First-principles data

Crystal, Case, Method, Remark, +1/0 trap level above the GaN valence band edge [eV]
O vacancy with 2 N in place of 2 O beside it near the interface of Al2O3 on GaN(0001), "amorphous Al₂O₃ on GaN(0001) (Ga face), interface no. 1, 0.8 Å from the interface into the Al₂O₃", DFT-HSE06, one site in one model; a metastable level; the glass itself may hold the carrier; the defect moves or rebonds away from this site; includes a wider rearrangement of the stack; this method missed its lab check, 0.55